With r2SCAN, we obtain for CdPdIn2Te4 (I-42m) a magnetic moment per atom of 0.00 μB/atom.
Calculations on ZnW6O12 (R-3) with r2SCAN yield a magnetic moment per atom of 0.00 μB/atom.
Calculations on BiSbTe3 (P3m1) with r²SCAN+rVV10 yield a magnetic moment per atom of 0.00 μB/atom.
Calculations on MoNi14Si (P4/mmm) with r2SCAN (remark: the magnetic order is undecided) yield a magnetic moment per atom of 0.00 μB/atom.
Calculations on LaW4Mo2N9 (Amm2) with r2SCAN yield a magnetic moment per atom of 0.00 μB/atom.
With r2SCAN, we obtain for 6H-perovskite Ba3TiIr2O9 a magnetic moment per atom of 0.13 μB/atom.
With r2SCAN, we obtain for Sc3Ti4MoN8 (R-3m) a magnetic moment per atom of 0.04 μB/atom.
Calculations on KLaF4 (P-6) with r2SCAN yield a magnetic moment per atom of 0.00 μB/atom.
Calculations on ZrMnFe (Imma) with r2SCAN yield a magnetic moment per atom of 1.20 μB/atom.
Calculations on CsLa3In2Se6 (P-1) with r2SCAN yield a magnetic moment per atom of 0.00 μB/atom.
With r2SCAN, we obtain for ZnGeI4 (Cmcm) a magnetic moment per atom of 0.00 μB/atom.
With PBEsol, we obtain for pyrochlore yttrium dititanate a magnetic moment per atom of 0.00 μB/atom.
Calculations on elemental rhodium (Rh) (C2/m) with r2SCAN yield a magnetic moment per atom of 0.00 μB/atom.
Calculations on Bi4O9 (R-3m) with r2SCAN yield a magnetic moment per atom of 0.00 μB/atom.
With r2SCAN, we obtain for C15 YRh2 a magnetic moment per atom of 0.00 μB/atom.
Calculations on Ba3Sr2Sn4O13 (Cmcm) with r²SCAN+rVV10 yield a magnetic moment per atom of 0.00 μB/atom.